{"compound": "N2TeS2", "space_group": "C2/m", "method": "r²SCAN+rVV10", "average Bader volume per N atom [Å³]": 18.9, "average Bader volume per Te atom [Å³]": 19.5, "average Bader volume per S atom [Å³]": 29.5}
{"compound": "SrY2Si3O10", "space_group": "P21/m", "method": "DFT-r2SCAN", "average Bader volume per Sr atom [Å³]": 18.5, "average Bader volume per Y atom [Å³]": 12.6, "average Bader volume per Si atom [Å³]": 2.8, "average Bader volume per O atom [Å³]": 15.9}
{"compound": "SrOs2P2", "space_group": "I4/mmm", "method": "DFT-r2SCAN", "average Bader volume per Sr atom [Å³]": 18.5, "average Bader volume per Os atom [Å³]": 18.9, "average Bader volume per P atom [Å³]": 18.6}
{"compound": "LaBiCl6", "space_group": "C2/m", "method": "r²SCAN+rVV10", "average Bader volume per La atom [Å³]": 21.1, "average Bader volume per Bi atom [Å³]": 20.1, "average Bader volume per Cl atom [Å³]": 33.9}
{"compound": "Ce3UN6", "space_group": "R-3", "method": "DFT-r2SCAN", "average Bader volume per Ce atom [Å³]": 17.6, "average Bader volume per U atom [Å³]": 15.3, "average Bader volume per N atom [Å³]": 15.5}
{"compound": "MgHf4N5", "space_group": "I4/m", "method": "DFT-r2SCAN", "average Bader volume per Mg atom [Å³]": 4.6, "average Bader volume per Hf atom [Å³]": 10.9, "average Bader volume per N atom [Å³]": 13.0}
{"compound": "MoMn2P", "space_group": "Cmcm", "method": "DFT-r2SCAN", "average Bader volume per Mo atom [Å³]": 15.3, "average Bader volume per Mn atom [Å³]": 10.7, "average Bader volume per P atom [Å³]": 14.8}
{"compound": "Fe4Al11", "space_group": "P-1", "method": "DFT-r2SCAN", "average Bader volume per Fe atom [Å³]": 26.6, "average Bader volume per Al atom [Å³]": 8.8}
{"compound": "MgZrCu2", "space_group": "P63/mmc", "method": "DFT-r2SCAN", "average Bader volume per Mg atom [Å³]": 6.2, "average Bader volume per Zr atom [Å³]": 16.4, "average Bader volume per Cu atom [Å³]": 21.4}
{"compound": "C26H32N2O8", "space_group": "P-1", "method": "r²SCAN+rVV10", "average Bader volume per C atom [Å³]": 8.2, "average Bader volume per H atom [Å³]": 5.8, "average Bader volume per O atom [Å³]": 17.0, "average Bader volume per N atom [Å³]": 14.3}
{"compound": "RbHg2AuCl8", "space_group": "P-1", "method": "r²SCAN+rVV10", "average Bader volume per Rb atom [Å³]": 28.8, "average Bader volume per Hg atom [Å³]": 24.5, "average Bader volume per Au atom [Å³]": 19.0, "average Bader volume per Cl atom [Å³]": 30.6}
{"compound": "RhGeO4", "space_group": "I41md", "method": "DFT-r2SCAN", "average Bader volume per Rh atom [Å³]": 10.6, "average Bader volume per Ge atom [Å³]": 6.1, "average Bader volume per O atom [Å³]": 10.6}
{"compound": "SnOF2", "space_group": "Pca21", "method": "r²SCAN+rVV10", "average Bader volume per Sn atom [Å³]": 9.7, "average Bader volume per O atom [Å³]": 12.2, "average Bader volume per F atom [Å³]": 14.1}
{"compound": "SrAg2InGe", "space_group": "Imm2", "method": "DFT-r2SCAN", "average Bader volume per Sr atom [Å³]": 20.0, "average Bader volume per Ag atom [Å³]": 24.1, "average Bader volume per In atom [Å³]": 23.7, "average Bader volume per Ge atom [Å³]": 25.1}
{"compound": "Li2PbOsCl8", "space_group": "P-1", "method": "r²SCAN+rVV10", "average Bader volume per Li atom [Å³]": 3.8, "average Bader volume per Pb atom [Å³]": 24.6, "average Bader volume per Os atom [Å³]": 13.8, "average Bader volume per Cl atom [Å³]": 30.1}
{"compound": "La5CoSb2", "space_group": "Pbam", "method": "r²SCAN+rVV10", "average Bader volume per La atom [Å³]": 26.9, "average Bader volume per Co atom [Å³]": 27.7, "average Bader volume per Sb atom [Å³]": 41.0}
{"compound": "Zr2O", "space_group": "P42/mnm", "method": "DFT-r2SCAN", "average Bader volume per Zr atom [Å³]": 18.9, "average Bader volume per O atom [Å³]": 10.3}
{"compound": "Pb2TeS", "space_group": "R-3m", "method": "r²SCAN+rVV10", "average Bader volume per Pb atom [Å³]": 25.9, "average Bader volume per Te atom [Å³]": 39.3, "average Bader volume per S atom [Å³]": 28.8}
{"compound": "Tl3SeI", "space_group": "P63/mmc", "method": "r²SCAN+rVV10", "average Bader volume per Tl atom [Å³]": 32.7, "average Bader volume per Se atom [Å³]": 30.5, "average Bader volume per I atom [Å³]": 52.0}
{"compound": "MgPSeS2", "space_group": "C2/m", "method": "r²SCAN+rVV10", "average Bader volume per Mg atom [Å³]": 5.9, "average Bader volume per P atom [Å³]": 12.0, "average Bader volume per Se atom [Å³]": 32.4, "average Bader volume per S atom [Å³]": 30.2}
{"compound": "Rh2AuBi2", "space_group": "P4/mbm", "method": "DFT-r2SCAN", "average Bader volume per Rh atom [Å³]": 17.4, "average Bader volume per Au atom [Å³]": 22.3, "average Bader volume per Bi atom [Å³]": 21.0}
{"compound": "LiAlP4O12", "space_group": "Pbcn", "method": "DFT-r2SCAN", "average Bader volume per Li atom [Å³]": 3.3, "average Bader volume per Al atom [Å³]": 3.1, "average Bader volume per P atom [Å³]": 2.8, "average Bader volume per O atom [Å³]": 16.9}
{"compound": "Sc5In2Te2", "space_group": "Cmce", "method": "DFT-r2SCAN", "average Bader volume per Sc atom [Å³]": 13.6, "average Bader volume per In atom [Å³]": 35.1, "average Bader volume per Te atom [Å³]": 39.3}
{"compound": "V6Rh12Zn", "space_group": "R-3", "method": "DFT-r2SCAN", "average Bader volume per V atom [Å³]": 9.5, "average Bader volume per Rh atom [Å³]": 15.8, "average Bader volume per Zn atom [Å³]": 11.2}